Simulation summary

DFT-r2SCAN gives the (110) surface of V4Cr5 [I4/mmm] (18.3 Å film) a mean distance to the nearest neighbour of 2.448 Å, a distance between the film's outermost nuclei of 16.24 Å and a shortest distance between two atoms of 2.399 Å.
optB88-vdW predicts that neutral antisite vanadium on the titanium sublattice (12-fold site) in C1 Si1 Ti1 V1 [Pmm2] (32-atom supercell) has a density of states within about 0.4 eV of the Fermi level of 0.646 states/eV per atom.